Simulation summary

[r2SCAN+rVV10] (2×1)-reconstructed Ge(100) surface with each dimer capped by one OH and one H and all OH on the same side of the row, gain peak (mostly the antisymmetric deformation of CH3 bonded to Si) in the infrared difference spectrum (after less before, reacting groups only, field normal to the surface, 20 cm-1 line width) of the step O-H* + SiMe3(NMe2) → O-SiMe3* + HNMe2, 1.3 nm² cell (remark: not checked against measurements; the product may have lower forms): increase in infrared intensity per cell (equivalent single line of the same height) = 4.3 km/mol
[DFT-HSE06] indium(III) antimonide (InSb), C at an interstitial site (C_{i}), with the pure elements as reservoirs (remark: an unsure finite-size correction; a lower state may be missing; not checked against measurements): defect formation enthalpy with the Fermi energy at midgap = 4.95 eV, most stable charge state with the Fermi level at midgap = 1 e, E_f(q = +1, E_F = E_VBM) = 4.77 eV, E_f(q = 0, E_F = E_VBM) = 5.13 eV
[r2SCAN molecular dynamics] (111) face of silicon with every top atom singly terminated by hydrogen and a subsequent HF loading of 1.7 nm⁻², recoil ejection of Si from the surface, kick along the outward normal to the Si atom and not to its ligands, which has 1 Si-Si, 2 Si-F and 1 Si-H bonds to the surface or its ligands and lies 0.65 Å below the highest atom, 1.15 nm² cell at 0 K, one trajectory after a recoil of 5.19 eV (remark: may be off, as the trajectory didn't conserve energy well): potential energy change at 21.96 fs = 2.55 eV, potential energy change at 49.67 fs = 3.16 eV, potential energy change at 81.43 fs = 3.44 eV, potential energy change at 118 fs = 4.16 eV
[DD-PBE0 on HSE06 geometries] rutile tin dioxide, Re-on-Sn substitution, charge +2, spin 1/2, about D2h symmetry, nucleus: O with 1 Re at 1.90 Å and 2 Sn at 2.21 Å, 1.9 Å from the atom with the most spin, mean of 2 alike: isotropic ¹⁷O HFCC = 1.72 MHz, ¹⁷O dipolar hyperfine coupling T (A∥ = a_iso + 2T) = 1.99 MHz, oxygen-17 quadrupole coupling constant (QCC) = 3.00 MHz, net unpaired spin inside the atomic Voronoi polyhedron = -0.013 electrons
[HSE06 on r2SCAN geometries] reduced-density amorphous InGaZnO4 (ρ = 5.24 g cm⁻³), O atom (neighbours Zn at 1.95 Å (which has 4 O), Zn at 1.95 Å (4 O), In at 2.14 Å (6 O), In at 2.29 Å (4 O); 3.68 Å from the defect) at an O vacancy holding one H (charge -1; as H on metal; the missing O was bonded to 2 In and 1 Zn; nearest metals In at 1.5 Å, In at 1.8 Å, Zn at 2.1 Å, Ga at 3.3 Å and Zn at 3.5 Å) (remark: such values missed their lab check; a learned potential made the glass; it may ionize in a larger cell; metals trap two of the electrons, and in HSE06 such forms are almost never as stable as charge +1): nuclear quadrupole coupling constant C_Q of ¹⁷O = -1.90 MHz, asymmetry parameter of the nuclear quadrupole interaction = 0.60
[LAK on r2SCAN geometries] amorphous In-Ga-Zn-O (In:Ga:Zn = 5:1:3), O atom (neighbours In at 2.05 Å (which has 5 O), Zn at 2.05 Å (4 O), Zn at 2.06 Å (4 O), In at 2.16 Å (5 O); 2.5 Å from the defect) at an O vacancy (charge +2; the missing O was bonded to 2 In and 2 Zn; nearest metals In at 2.3 Å, In at 2.5 Å, Zn at 2.5 Å, Zn at 2.7 Å and Zn at 2.8 Å) (remark: such values missed their lab check; a learned potential made the glass; includes a lasting rearrangement of the glass): nuclear quadrupole coupling constant C_Q of ¹⁷O = 2.15 MHz, asymmetry parameter of the nuclear quadrupole interaction = 0.50
[HSE06-D3(BJ)//r2SCAN+rVV10] alpha-cristobalite SiO2 (101) surface, single silanol coverage 4.9 /nm², reaction O-GaCl2* + Sb(SiMe3)3 → O-GaCl(Sb(SiMe3)2)* + SiMe3Cl (ligand swap with a co-reactant; following O-H* + GaCl3 → O-GaCl2* + HCl; the grafted Ga is bonded to one O and one OH of the surface), 1.63 nm² cell (remark: not checked against measurements): energy of adsorption before reaction, with negative values for bound states = -1.71 eV, reaction energy from separated reactants to separated products = -0.62 eV, reaction energy ΔE, separated reactants → separated products, at the most favorable site found = -1.08 eV, ΔE_rxn from the separated reactants to the adsorbed products, prior to desorption = -1.40 eV, desorption energy of the gaseous product = 0.78 eV
[ωB97M-V on a saddle from the learned potential OrbMol-v2] protolytic elimination of HCl from RuCl4 + HI to form RuCl3I in the gas phase (remark: not checked against measurements; DFT didn't confirm this saddle; a ground state's spin is unsure): relative electronic energy ΔE of the singlet TS (separated reactants as zero) = 51.9 kJ/mol
[PBEsol + non-self-consistent spin-orbit coupling on rescaled r2SCAN geometries] cubic platinum dialuminide (PtAl2) (Fm-3m, #225), unsupported (110) film with a thickness of 1.88 nm, made, 9 atomic layers, 300 K, current along [1-10] (remark: not checked against measurements): ballistic conductance per unit width G/W = 14.7 G₀/nm, area-normalized ballistic conductance = 0.607 ×10¹⁵ S/m², ballistic conductance per unit area relative to bulk = 0.709, relative conductivity σ/σ_bulk (constant-τ approximation, same τ for both) = 0.501
[optB88-vdW//rev-vdW-DF2] NbF5* dissociation into NbF4* and F* on Si-terminated NbSi2(10-12) with 16.9 preadsorbed Nb atoms per nm², 1.53 nm² cell (remark: the same calculation in rev-vdW-DF2 missed its lab check on clean surfaces' barriers; the surface itself rearranges; the layer rearranges into a lower form than its reference; the layer is metastable; only an estimate, as no saddle converged): saddle-point energy with respect to the gaseous reactant = -5.11 eV, TS energy shift, covered minus clean surface, gas-referenced = -4.34 eV
[transition-state theory with Eckart tunneling on PW6B95-D3(BJ)//ωB97X-D3(BJ)] the gas-phase ligand exchange TaCl5 + GeH4 → TaHCl4 + GeH3Cl (remark: not checked against measurements): common logarithm of the high-pressure limiting rate coefficient in cm³ molecule⁻¹ s⁻¹ at 100 °C = -25.2, common logarithm of the high-pressure limiting rate coefficient in cm³ molecule⁻¹ s⁻¹ at 200 °C = -22.6, common logarithm of the high-pressure limiting rate coefficient in cm³ molecule⁻¹ s⁻¹ at 300 °C = -20.9, common logarithm of the high-pressure limiting rate coefficient in cm³ molecule⁻¹ s⁻¹ at 400 °C = -19.6
[HSE06 ΔSCF on r2SCAN geometries] wurtzite GaN (P63mc), F on N's site next to Zn on Ga's site, charge +1, atom: N with 3 Ga at 1.91 to 1.93 Å and 1 Zn at 1.95 Å, 1.9 Å from the defect (remark: such values missed their lab check): change in nitrogen 1s binding energy from its perfect-crystal value = 0.03 eV
[DFT (LDA)] Ba-substituted perovskite SrTiO3 (4 Ba on Sr sites per 8 formula units), one quasi-random cell, (111) film clamped to the lattice of SrRuO3, space group Cc, pseudocubic axes a ≤ b ≤ c, single domain at 0 K and fixed strain (remark: the same calculation in r2SCAN+rVV10 missed its lab check; for one orientation of the dopants; seems to include a switch that may be irreversible; the cell is polar, so this may be a frozen ferroelectric's response; r2SCAN+rVV10 missed a lab check of how strain shifts anatase's soft mode; omits the quantum motion that keeps real SrTiO3 non-polar): field-induced polarization perpendicular to the film at 1 MV/cm, for the softer field polarity = 41.31 μC cm⁻², ESD (1 MV/cm, field normal to film, softer sense) = 4.91 J/cm³
[DD-RSH-CAM] cubic ordered Ga0.875Al0.125As (F-43m, #216), W dopant on an Al site (W_{Al}), an ordered alloy: E_ZPL (hole capture, initial charge 0) = 0.95 eV, relaxation energy for hole capture in charge state 0 = 0.18 eV, mean energy of the phonons coupled to hole capture by a centre of charge 0 = 22 meV, Huang–Rhys factor S (lower bound, hole capture, q = 0) = 8.3, classical energy barrier for hole capture by multiphonon emission at charge 0 = 0.83 eV, photoluminescence peak energy for radiative recombination of a valence-band hole with the defect in charge state 0 = 0.77 eV
[r2SCAN-D4//rev-vdW-DF2] solid Zr2(C8H13O3)2(OiPr)6 (C8H13O3 has SMILES CC([O-])=CC(=O)OC(C)(C)C), molecular crystal, space group P-1, 2 formula units per primitive cell (remark: the same calculation in rev-vdW-DF2 missed its lab check on differences between like compounds; melting and decomposition are ignored; this method overstates metal-organics' vapor pressures, on average over tenfold; a very soft mode may overstate the entropy and pressure): log10 vapour pressure (Pa) at 125 °C = 1.9
[PBE0-D3(BJ)//ωB97X-D3(BJ)] intermediate of the gas-phase ligand exchange Rh(EtCp)(CO)2 + Al(CH3)3 → Rh(CH3)(CO)2 + Al(EtCp)(CH3)2, singlet, with both the old and the new bonds (remark: not checked against measurements): enthalpy relative to the separated reactants at 298 K = 14.0 kJ/mol
[r2SCAN+rVV10] Si2Cl6 on fluorinated rutile TiO2(110) (5.2 terminal F and 5.2 bridging F per nm²), coverage 0.87 per nm², intact (remark: the surface is metastable, as it has a lower form; at best metastable, as a reacted form is lower in r2SCAN+rVV10): E_def,surf = 0.01 eV, E_def(adsorbate) = 0.08 eV, interaction energy of the strained adsorbate and surface in the distortion/interaction analysis = -0.61 eV, nonlocal dispersion contribution to the adsorption energy = -0.47 eV
[HSE06 on r2SCAN geometries] amorphous In-Ga-Zn-O (In:Ga:Zn = 5:1:6), In atom (with a share of the trapped electrons; neighbours O at 2.11, 2.12 and 2.23 Å; H at 1.80 Å; nearest metal In at 2.99 Å; 1.53 Å from the defect) at an O vacancy holding one H (charge -1; as H on metal; the missing O was bonded to 4 In; nearest metals In at 1.5 Å, In at 2.1 Å, In at 2.2 Å, In at 2.5 Å and Zn at 3.7 Å) (remark: such values missed their lab check, which had only other elements; a learned potential made the glass; it may ionize in a larger cell; metals trap two of the electrons, and in HSE06 such forms are almost never as stable as charge +1): C_Q(¹¹⁵In) = -147 MHz, asymmetry parameter of the nuclear quadrupole interaction = 0.82
[B3LYP-D4/C-PCM] aqueous oxidation of the Si-Si bond of SiH(OSiH3)2-SiH3 (a cluster model of silicon's native oxide) by H2SO5, 3 further explicit waters, etchant at 1 mol/L, its parts already together, one-step oxidation (remark: this method missed its lab check): increase in Gibbs energy at 25 °C across the pair of points setting the barrier in ωB97M-V = 96.1 kJ/mol
[r2SCAN on HSE06 geometries] bixbyite indium(III) oxide, Be dopant on an In site (Be_{In}), charge 0, spin 1/2, on the In site with 6 O at a mean 2.19 Å, about C1 symmetry, nucleus: In with 6 O at 2.18 to 2.20 Å, 3.7 Å from the atom with the most spin (remark: a lower, rearranged state exists; the isotropic part lacks core polarization): A_iso(¹¹⁵In) = -18.5 MHz, ¹¹⁵In anisotropic HF coupling A_aniso (A∥ = A_iso + 2A_aniso) = -0.60 MHz
[r2SCAN on HSE06 geometries] alpha-aluminum oxide, F–N defect pair (F_{O}–N_{O}), charge +1, spin 1/2, about C1 symmetry, nucleus: O with 4 Al at 1.85 to 2.02 Å, 2.64 Å from the atom with the most spin: oxygen-17 quadrupole coupling constant (QCC) = 2.37 MHz, net unpaired spin inside the atomic Voronoi polyhedron = 0.042 electrons
[ωB97M-V/C-PCM//B3LYP-D4] Ge–Si bond-breaking reaction in the etching of SiGe by aqueous HF2⁻ with NH4⁺, modeled by the GeH3-SiH3 cluster, 3 further explicit waters, etchant at 1 mol/L, its parts already together, direct path with no adduct (remark: this method missed its lab check; ωB97M-V's barriers for Ge and SiGe are far above those from measured etch rates): activation free energy at 25 °C (largest rise from the reactants or any earlier minimum) = 170.5 kJ/mol, decadic logarithm of the Eyring–Polanyi rate per bond in s⁻¹ at 25 °C with the pre-formed etchant complex at 1 mol dm⁻³ = -17.1
[DD-RSH-CAM] wurtzite InN (P63mc), Li on In's site: shortest Li–N bond length, q = +2 = 1.90 Å, displacement of Li from the lattice site in charge state +2 = 1.00 Å
[ωB97X-D3(BJ)] gas-phase oxidative-addition pathway from Pt(CH3)2(CO)2 + HI to PtH(CH3)2I(CO)2 (remark: the path may end in a higher isomer of the product): partial charge on the product's platinum atom (Hirshfeld scheme) = 0.39 e
[RPBE-D3(0) on r2SCAN+rVV10 geometries] one Ne atom on free-standing graphene with a four-atom hole (one C and its three neighbours), at the transition state for passing through (remark: the spin state depends on the k-mesh): net magnetic moment = 0.72 μ_B
[r2SCAN ΔSCF] amorphous Ga-Zn oxide (Ga:Zn = 1:1), defect-free, quenched sample 8 (remark: such values missed their lab check; a learned potential made the glass): average O 1s − Ga 2p core-level binding energy difference minus that of crystalline β-Ga2O3 = -0.22 eV, shift in the average binding-energy separation (O 1s minus Zn 2p) with respect to crystalline ZnO = -0.20 eV
[harmonic transition-state theory on optB88-vdW//rev-vdW-DF2] the reaction AlH3(N(CH3)3)* → AlH3* + N(CH3)3* on Al/Ni-terminated NiAl(110) precovered with 2.1 PF3 per nm², 0.94 nm² cell (remark: the same calculation in rev-vdW-DF2 missed its lab check on clean surfaces' barriers; only an estimate, as no saddle converged; may be too fast, as any rise to the separated fragments isn't counted): log10 of the rate constant of the forward reaction in s⁻¹ at 200 °C = 5.4, log10 of the rate constant of the forward reaction in s⁻¹ at 300 °C = 6.9, log10 of the rate constant of the forward reaction in s⁻¹ at 400 °C = 8.0, log10(reaction probability per collision from the gas) at 300 °C, site blocking by the layer ignored = 0.0
[BEEF-vdW on rev-vdW-DF2 geometries] bare (110)-oriented RuO2 surface, ordered monolayer of the carboxylic acid C9H18O2 (R-COOH → RCOO* + H*, R = octyl, H* on a surface anion), 5.1 molecules per nm², 2 per cell (remark: not checked against measurements; r2SCAN+rVV10's magnetism here may be an artefact): φ (uncoated substrate) = 5.78 eV
[TASK] an N dangling bond (backed by two Si and one Ga) near the interface of Si3N4 on the polar faces of Al0.25Ga0.75N, 1.4 Å into the amorphous Si3N4 from interface 1, the metal face, (0001), of Al0.25Ga0.75N against Si3N4 (remark: one site in one model; shallow levels aren't counted; the carrier is trapped on other atoms nearby): q(E_F = E_VBM), Al0.25Ga0.75N = 1 e, stable charge state for the Fermi level at the Al0.25Ga0.75N conduction band minimum = -1 e
[DFT-r2SCAN] monoclinic ZrO2 (P21/c), Ga on Zr's site next to Y on Zr's site, charge -2: average net Bader charge of 2 oxygen atoms at a distance of 3.1 Å from the defect centre = -1.32 e, atoms-in-molecules (AIM) charge of one zirconium atom 3.1 Å from the defect's center = 2.66 e, atoms-in-molecules (AIM) charge of one oxygen atom 3.2 Å from the defect's center = -1.36 e, atoms-in-molecules (AIM) charge of one oxygen atom 3.3 Å from the defect's center = -1.31 e, atoms-in-molecules (AIM) charge of one oxygen atom 3.5 Å from the defect's center = -1.34 e, atoms-in-molecules (AIM) charge of one oxygen atom 3.9 Å from the defect's center = -1.37 e
[DFT-r2SCAN] cubic lanthana (Ia-3, #206), Nb dopant on a La site (Nb_{La}), on the 24d site with 6 O neighbours at a mean 2.45 Å: shortest Nb–O bond length, q = +2 = 1.96 Å, displacement of Nb from the lattice site in charge state +2 = 0.00 Å, shortest Nb–O bond length, q = +1 = 1.99 Å, displacement of Nb from the lattice site in charge state +1 = 0.02 Å, shortest Nb–O bond length, q = 0 = 1.93 Å, displacement of Nb from the lattice site in charge state 0 = 0.75 Å
[DD-PBE0 on HSE06 geometries] monoclinic HfO2 (P21/c), S on O's site next to Sr on Hf's site, charge -1, spin 1/2, on the O site with 3 Hf at a mean 2.08 Å, about C1 symmetry, nucleus: Hf with 6 O at 2.02 to 2.21 Å and 1 S at 2.49 Å, 2.49 Å from the atom with the most spin (remark: this charge is never the stable one; the isotropic part lacks core polarization): A_iso(¹⁷⁷Hf) = -11.9 MHz, ¹⁷⁷Hf anisotropic hyperfine parameter b (A∥ = a + 2b) = -0.65 MHz